| Formula | Case | Functional | Remark | Stable defect charge at E_F − E_V = 0, with E_V that of a-In2O3 [e] | q(E_F = E_CBM), a-In2O3 [e] |
|---|---|---|---|---|---|
| N on O's site with added F near the interface of amorphous HfO2 on amorphous In2O3 | 5.5 Å into the amorphous In2O3 from interface 1 | TASK | one site in one model; shallow levels aren't counted; includes a wider rearrangement of the stack; its depth differs with its charge | 6 | 4 |